Computed values

NaBC [P63/mmc], (11-20) surface, 7.0 Å film by GGA-PBEsol => electron affinity 2.0 eV